Calculated properties

Compound	Symmetry	Functional	Remark	Mixing energy relative to SrF2 and HgF2 in the Fm-3m structure [meV atom⁻¹]
tetragonal F4HgSr	P4/mmm, #123	PBEsol	doubtful: the cell and its end members may not have kept one structure	9.085